[RPBE on rescaled r2SCAN geometries] cubic molybdenum (space group Im-3m), cleavage through a sheet of interstitial N in the (100) plane, 2.52 N atoms/nm² (1 per 4 primitive surface cells), charge-neutral supercell, cleaved between atomic layers 1.58 Å apart (remark: not checked against measurements; may be of another magnetic state): E_seg per N atom (bulk → relaxed cleavage surface, negative values weaken cohesion) = -2.69 eV, relative change in relaxed work of separation with respect to the pure crystal = -17.9 %, relaxed work of separation W_sep (both surfaces combined) = 4.89 J m⁻²